{"compound": "Ti2NbAl9", "space_group": "C2/m", "system": "+1% biaxial strain in the (001) plane", "method": "r²SCAN", "length of lattice vector a [angstrom]": 9.489, "length of lattice vector b [angstrom]": 3.858, "c [angstrom]": 11.43, "mass per unit volume [g/cm3]": 3.758, "average nearest-neighbour interatomic distance [angstrom]": 2.706, "d_min(Nb–first shell) [angstrom]": 2.723}
{"compound": "MoCuF₆", "space_group": "P6₃/mmc, hexagonal", "method": "PBEsol", "mean atomic volume [Å³/atom]": 14.5}
{"compound": "AgRbSiBr₆", "space_group": "P312, trigonal", "method": "PBEsol+D3(BJ)", "CBM effective mass [m₀]": 0.66}
{"compound": "Rh₆NdGe₄", "space_group": "P6̄m2, hexagonal", "method": "SevenNet-0 (machine-learned potential)", "remark": "without LO-TO splitting", "top zone-centre optical mode [cm^-1]": 229}